{"formula": "Sc2BiO4Cl", "sg": "No. 123", "xc": "r2SCAN", "calculated energy band gap [eV]": 2.5}
{"formula": "YAlO3", "sg": "No. 8", "xc": "MACE-MPA-0 (machine-learned potential)", "lowest Γ-point phonon frequency excluding acoustic modes (imaginary reported as negative) [cm^-1]": 78.13}
{"formula": "K2OsCl3Br3", "sg": "No. 42", "xc": "PBE", "electronic DOS in a window of about ±0.2 eV centered on the Fermi energy [states/eV per atom]": 0.527, "spin polarization near the Fermi level [%]": -99.49, "largest single-site spin moment (m_max) [μ_B]": 1.108}
{"formula": "Sr2CaF6", "sg": "No. 71", "case": "(001) biaxial strain, ε = +3.6%", "xc": "r2SCAN0", "calculated energy band gap [eV]": 10.0}